Computed values

W₂MoSi₆ (C2/m) (+1.5% biaxial strain in the (001) plane, other dimensions held) was studied in revPBE, where its DOS within ~0.2 eV of EF equals 0.092 states/eV per atom.
ordered Mg₀.₂₅Cd₀.₂₅Zn₀.₅S (Amm2) was studied in DFT-r2SCAN, where its volume per atom equals 21.7 Å3/atom.